A15 V3Pt, (110) plane strained biaxially by +3% / PBE (remark: doubtful) / energy relative to the unstrained structure: 26.30 meV atom⁻¹
WMoC2 [Pmm2], -0.8% uniaxial strain along [010] / SevenNet-0 (machine-learned potential) / energy relative to the unstrained structure: 0.691 meV atom⁻¹ / uniaxial tensile stress (negative in compression): -2.642 GPa
LaYAl2O6 [No. 155], uniaxial strain ∥ [0001]: +0.5% / SevenNet-l3i5+D3(BJ) (machine-learned potential) / energy relative to the unstrained structure: 0.268 meV atom⁻¹ / uniaxial tensile stress (negative in compression): 1.607 GPa
B2 RbCl, uniaxial strain ∥ [110]: +3.6% / PBEsol / energy relative to the unstrained structure: 2.558 meV atom⁻¹ / uniaxial tensile stress (negative in compression): 0.797 GPa
In2AlN3 [Imm2], -1.2% uniaxial strain along [001] / SevenNet-l3i5+D3(BJ) (machine-learned potential) / energy relative to the unstrained structure: 0.550 meV atom⁻¹ / uniaxial tensile stress (negative in compression): -1.067 GPa
Al4Se3S [P3m1], +3% biaxial strain in the (0001) plane / PBE+D3(BJ) / energy relative to the unstrained structure: 14.58 meV atom⁻¹ / mean in-plane stress σ∥ (positive = tensile): 3.185 GPa
CuAlAsBr [No. 24], (001) plane strained biaxially by +0.8% / PBE / energy relative to the unstrained structure: 0.774 meV atom⁻¹ / mean in-plane stress σ∥ (positive = tensile): 0.628 GPa
In4P3N [No. 215], (001) plane strained biaxially by -0.8% / PBE / energy relative to the unstrained structure: 0.931 meV atom⁻¹ / mean in-plane stress σ∥ (positive = tensile): -0.756 GPa
high quartz (SiO2), (10-10) plane strained biaxially by -0.75% / Tersoff (force field) / energy relative to the unstrained structure: 0.757 meV atom⁻¹ / mean in-plane stress σ∥ (positive = tensile): -1.132 GPa
Th3Tl5 [No. 63], (001) plane strained biaxially by +1% / MACE-MPA-0 (machine-learned potential) / energy relative to the unstrained structure: 1.721 meV atom⁻¹ / mean in-plane stress σ∥ (positive = tensile): 0.927 GPa
InGaY2N4 [No. 111], (100) plane strained biaxially by +0.75% / PBE / energy relative to the unstrained structure: 0.562 meV atom⁻¹ / mean in-plane stress σ∥ (positive = tensile): 0.759 GPa
Mo2S3Se [No. 11], (001) plane strained biaxially by -1.2% / rev-vdW-DF2 / energy relative to the unstrained structure: 4.627 meV atom⁻¹ / mean in-plane stress σ∥ (positive = tensile): -3.198 GPa
In8P6AsSb [No. 8], strained +1.12% in shear between [001] and [010] / GFN1-xTB (tight binding) / energy relative to the unstrained structure: -2.401 meV atom⁻¹ / shear stress σs: 0.130 GPa
Zn4SnSiO8 [No. 82], (110) plane strained biaxially by -1.5% / rigid-ion Morse (force field) / energy relative to the unstrained structure: 3.116 meV atom⁻¹ / mean in-plane stress σ∥ (positive = tensile): -2.681 GPa
CdHgPCl [No. 25], (010) plane strained biaxially by -1.2% / PBE / energy relative to the unstrained structure: 1.857 meV atom⁻¹ / mean in-plane stress σ∥ (positive = tensile): -0.702 GPa
Co3NiCu4 [C2], +0.5% biaxial strain in the (100) plane / MACE-MPA-0 (machine-learned potential) / energy relative to the unstrained structure: 0.606 meV atom⁻¹ / mean in-plane stress σ∥ (positive = tensile): 1.675 GPa
Fe2Co3Ga [No. 123], (100) plane strained biaxially by -1.5% / PET-OMat-S (machine-learned potential) / energy relative to the unstrained structure: 3.023 meV atom⁻¹ / mean in-plane stress σ∥ (positive = tensile): -2.731 GPa
La2Ag4PbGa [No. 166], strained +5.4% in shear between [1-100] and [0001] / PET-OMat-S (machine-learned potential) / energy relative to the unstrained structure: 0.993 meV atom⁻¹ / shear stress σs: 0.381 GPa
WMo3O12, two-dimensional crystal, biaxial strain ε∥ = +2% / PBE / energy relative to the unstrained structure: 4.063 meV atom⁻¹ / average in-plane stress σ2D (+ tensile, − compressive): 2.466 N/m
In5PAs4 [No. 82], -3% uniaxial deformation along [100], cell otherwise fixed / PET-MAD-S 1.6+D3(BJ) (machine-learned potential) / energy relative to the unstrained structure: 6.643 meV atom⁻¹ / uniaxial tensile stress (negative in compression): -2.677 GPa
4H-ZnS [P63mc], -3% biaxial strain in the (0001) plane / PBE / energy relative to the unstrained structure: 18.02 meV atom⁻¹ / mean in-plane stress σ∥ (positive = tensile): -4.772 GPa
GaSc2AlB2N6 [No. 8], uniaxial strain ∥ [100]: +2% / PBE / energy relative to the unstrained structure: 2.302 meV atom⁻¹ / uniaxial tensile stress (negative in compression): 3.701 GPa
Ge3N2P2 [Pm], -1% biaxial strain in the (001) plane / PBE (remark: doubtful) / energy relative to the unstrained structure: 2.024 meV atom⁻¹
PtCu6 [No. 166], (0001) plane strained biaxially by -1% / GFN1-xTB (tight binding) / energy relative to the unstrained structure: 1.076 meV atom⁻¹ / mean in-plane stress σ∥ (positive = tensile): -1.227 GPa
SiGe7 [No. 25], strained +0.75% in shear between [100] and [010] / PBE / energy relative to the unstrained structure: 0.084 meV atom⁻¹ / shear stress σs: 0.236 GPa
NbWRu2O8 [No. 10], (100) plane strained biaxially by +0.8% / PET-OMat-S (machine-learned potential) (remark: doubtful: it relaxed to a cell whose proportions differ from the given one's by over 8%) / energy relative to the unstrained structure: 1.212 meV atom⁻¹ / mean in-plane stress σ∥ (positive = tensile): 2.015 GPa
zinc-blende GaN [F-43m], -2.4% biaxial strain in the (001) plane / CHGNet 0.3.0 (machine-learned potential) / energy relative to the unstrained structure: 8.707 meV atom⁻¹ / mean in-plane stress σ∥ (positive = tensile): -4.779 GPa
rutile ZnF2 [No. 136], +3% uniaxial deformation along [001], cell otherwise fixed / PBE+D3 / energy relative to the unstrained structure: 5.531 meV atom⁻¹ / uniaxial tensile stress (negative in compression): 5.127 GPa
SnSiO4 [No. 4], +1.5% uniaxial deformation along [001], cell otherwise fixed / PBE / energy relative to the unstrained structure: 0.520 meV atom⁻¹ / uniaxial tensile stress (negative in compression): 0.510 GPa
Al2InGa3As6 [P31m], +1.6% biaxial strain in the (0001) plane / GFN1-xTB (tight binding) / energy relative to the unstrained structure: 4.515 meV atom⁻¹ / mean in-plane stress σ∥ (positive = tensile): 1.815 GPa
Au2In [No. 38], (001) plane strained biaxially by -3% / PET-MAD-S 1.6 (machine-learned potential) / energy relative to the unstrained structure: 8.162 meV atom⁻¹ / mean in-plane stress σ∥ (positive = tensile): -2.188 GPa
In2GaAlO6 [No. 8], strained +3.38% in shear between [100] and [010] / PBEsol / energy relative to the unstrained structure: 2.697 meV atom⁻¹ / shear stress σs: 2.106 GPa